Calculated properties

Calculations on Mg3Be10N8 [P-3m1] with r2SCAN yield a formation energy of -1.0 eV per atom. With HSE06, we obtain for Ag2CdSiS4 [Pmn21] a formation energy of -0.6 eV per atom. With r2SCAN, we obtain for Ag2In8SbAs6Te3 [C2] a formation energy of -0.3 eV per atom. With r2SCAN+rVV10, we obtain for CuSc2AsS2 [R3m] a formation energy of -1.5 eV per atom. With r2SCAN, we obtain for Zr2Ag2Al [I4/mmm] a formation energy of -0.2 eV per atom. With r2SCAN, we obtain for Dy2Ge3O9 [P-1] a formation energy of -2.6 eV per atom. With r2SCAN, we obtain for Li4Ca3Ge2N6 [C2/m] a formation energy of -0.8 eV per atom. Calculations on Ge3Ir2S3 [R-3] with r2SCAN yield a formation energy of -0.5 eV per atom. With r2SCAN, we obtain for CaPd2O5 [P-1] a formation energy of -1.3 eV per atom. Calculations on Nowotny–Juza LiMgAs with r2SCAN yield a formation energy of -0.9 eV per atom. With r2SCAN, we obtain for AlGe14Si [R3m] a formation energy of 0.0 eV per atom. With r2SCAN, we obtain for SnGe9 [P21] a formation energy of 0.0 eV per atom. Calculations on KLiRh2Pb5 [I4/mcm] with r2SCAN yield a formation energy of -0.2 eV per atom. Calculations on Ba2As [R3m] with r2SCAN+rVV10 yield a formation energy of -1.0 eV per atom. With r2SCAN+rVV10, we obtain for Ta [Im-3m] a formation energy of 0.0 eV per atom. Calculations on K2Ca(HF2)4 [P4/nnc] with r2SCAN yield a formation energy of -2.6 eV per atom. Calculations on NaLaVO4 [P4/nmm] with r2SCAN yield a formation energy of -3.0 eV per atom. With r2SCAN+U+rVV10, we obtain for Li2CoO2 [P-3m1] a formation energy of -1.7 eV per atom. With r2SCAN+rVV10, we obtain for WTeS [Cmc21] a formation energy of -0.5 eV per atom. Calculations on RhCu3H [P3m1] with r2SCAN yield a formation energy of 0.0 eV per atom. Calculations on Ge11Si6 [I-4] with HSE06 yield a formation energy of 0.0 eV per atom. With r2SCAN+rVV10, we obtain for ordered Sb2Te0.5Se2.5 [Cm] a formation energy of -0.2 eV per atom. Calculations on CdIn2N2 [P63/mmc] with r2SCAN yield a formation energy of 0.1 eV per atom. With r2SCAN, we obtain for Sr2Hg5In [Pmmn] a formation energy of -0.5 eV per atom. Calculations on Na4CaOs3O12 [P-6] with r2SCAN yield a formation energy of -1.6 eV per atom. Calculations on PtTlPb [F-43m] with r2SCAN yield a formation energy of -0.2 eV per atom. Calculations on Li2MgCl4 [Cmmm] with r2SCAN+rVV10 yield a formation energy of -2.2 eV per atom. Calculations on Ho2Ge2O7 [P41212] with r2SCAN yield a formation energy of -2.9 eV per atom. With r2SCAN, we obtain for Heusler LiNi2Ge a formation energy of -0.3 eV per atom. With r2SCAN, we obtain for La4PdCu2Si3HCl [R3m] a formation energy of -1.0 eV per atom. Calculations on Sc2Hf8Sn2N9 [P4/mmm] with r2SCAN yield a formation energy of -1.6 eV per atom. With r2SCAN, we obtain for Ta6Nb2C5As4 [P2/m] (NM calculation) a formation energy of -0.6 eV per atom.